{"formula": "F_O in amorphous In-Ga-Zn-O (In:Ga:Zn = 1:3:6)", "case": "at an O site with original Ga–O bonds of 1.87 and 1.95 Å and Zn–O bonds of 1.99 and 2.33 Å", "xc": "DD-PBE0", "remark": "a learned potential made the glass; not checked against measurements; one site in one model", "energy change on filling the oxygen vacancy from ½F2 (charge 0 before and +1 after, Fermi level at the conduction band edge, negative if favourable) [eV]": -3.91, "energy change on filling the oxygen vacancy from ½F2 (charge +2 before and +1 after, Fermi level at the conduction band edge, negative if favourable) [eV]": -4.83}
{"formula": "F on O's site in amorphous InGaZnO4 of low density (5.53 g/cm³)", "case": "at an O site originally bonded to Zn at 1.96 Å, In at 2.05 Å, In at 2.07 Å", "xc": "DD-PBE0", "remark": "a learned potential made the glass; not checked against measurements; one site in one model", "energy change on filling the oxygen vacancy from ½F2 (charge 0 before and +1 after, Fermi level at the conduction band edge, negative if favourable) [eV]": -3.85, "energy change on filling the oxygen vacancy from ½F2 (charge +2 before and +1 after, Fermi level at the conduction band edge, negative if favourable) [eV]": -5.72}
{"formula": "F_O in amorphous In-Ga-Zn-O (In:Ga:Zn = 1:4:1)", "case": "O site originally coordinated by two Ga at 1.87 and 2.10 Å and one In at 2.18 Å", "xc": "HSE06 (relaxed in HSE06)", "remark": "a learned potential made the glass; not checked against measurements; one site in one model", "energy change on filling the oxygen vacancy from ½F2 (charge 0 before and +1 after, Fermi level at the conduction band edge, negative if favourable) [eV]": -5.01, "energy change on filling the oxygen vacancy from ½F2 (charge +2 before and +1 after, Fermi level at the conduction band edge, negative if favourable) [eV]": -4.52}
{"formula": "substitutional F on the O site in amorphous In-Ga-O (In:Ga = 1:2)", "case": "at an O site with original Ga–O bond lengths of 1.87, 1.88 and 2.04 Å", "xc": "HISS", "remark": "a learned potential made the glass; not checked against measurements; one site in one model", "energy change on filling the oxygen vacancy from ½F2 (charge 0 before and +1 after, Fermi level at the conduction band edge, negative if favourable) [eV]": -4.49, "energy change on filling the oxygen vacancy from ½F2 (charge +2 before and +1 after, Fermi level at the conduction band edge, negative if favourable) [eV]": -4.80}
{"formula": "F on O's site in amorphous In-Zn oxide (In:Zn = 2:1)", "case": "at an O site originally bonded to In at 2.05 Å, In at 2.11 Å, In at 2.13 Å", "xc": "HSE06 (relaxed in HSE06)", "remark": "a learned potential made the glass; not checked against measurements; one site in one model", "energy change on filling the oxygen vacancy from ½F2 (charge 0 before and +1 after, Fermi level at the conduction band edge, negative if favourable) [eV]": -4.35, "energy change on filling the oxygen vacancy from ½F2 (charge +2 before and +1 after, Fermi level at the conduction band edge, negative if favourable) [eV]": -4.14}
{"formula": "Cl_O in amorphous In-Ga-Zn-O (In:Ga:Zn = 1:1:2)", "case": "O site, pre-defect nearest-neighbor distances 1.94 Å (Zn), 2.00 Å (Zn), 2.12 Å (In), 2.14 Å (Ga)", "xc": "DD-PBE0", "remark": "a learned potential made the glass; not checked against measurements; one site in one model", "energy change on filling the oxygen vacancy from ½Cl2 (charge 0 before and +1 after, Fermi level at the conduction band edge, negative if favourable) [eV]": -1.01, "energy change on filling the oxygen vacancy from ½Cl2 (charge +2 before and +1 after, Fermi level at the conduction band edge, negative if favourable) [eV]": -3.00}
{"formula": "substitutional F on the O site in amorphous In-Ga-O (In:Ga = 1:5)", "case": "mean over 7 sites with 3 Ga around the replaced O", "xc": "HSE06", "remark": "a learned potential made the glass; not checked against measurements", "energy change on filling the oxygen vacancy from ½F2 (charge 0 before and +1 after, Fermi level at the conduction band edge, negative if favourable) [eV]": -3.98, "energy change on filling the oxygen vacancy from ½F2 (charge +2 before and +1 after, Fermi level at the conduction band edge, negative if favourable) [eV]": -4.69}
{"formula": "substitutional N on the O site in amorphous In-Ga-O (In:Ga = 3:1)", "case": "oxygen site, original nearest neighbors: Ga 2.01 Å, In 2.07 Å, In 2.08 Å, In 2.28 Å", "xc": "HISS", "remark": "a learned potential made the glass; not checked against measurements, and a related check on crystals missed; one site in one model", "energy change on filling the oxygen vacancy from ½N2 (charge 0 before and -1 after, Fermi level at the conduction band edge, negative if favourable) [eV]": 0.13, "energy change on filling the oxygen vacancy from ½N2 (charge +2 before and -1 after, Fermi level at the conduction band edge, negative if favourable) [eV]": 0.21}